Calculated properties

LaMo6Te8 (space group R-3, #148); r2SCAN+rVV10; worst-axis resistivity scaling figure of merit ρ_0 × λ 54.3 ×10⁻¹⁶ Ω m²
Cu3InCr8S16 (space group R3m); DFT (r2SCAN); worst-axis resistivity scaling figure of merit ρ_0 × λ 134 ×10⁻¹⁶ Ω m²; spin polarization P of the electric current 96 %